Calculated properties

PET-MAD-S 1.6 (machine-learned potential) run on Pb₂CdSnS₄ (space group Cmmm) finished: E_f = -0.6 eV atom⁻¹
OFR2 run on La₄PtNi₂Pd (space group Pmm2) (remark: doubtful: it includes the strain energy of another functional's geometry) finished: E_f = -0.7 eV atom⁻¹
PET-MAD-S 1.6 (machine-learned potential) run on LuSc₃In₂F₁₄ (space group Imm2) finished: E_f = -3.8 eV atom⁻¹
r2SCAN meta-GGA run on Ga₂AsBi (space group I4̄2d) finished: E_f = -0.2 eV atom⁻¹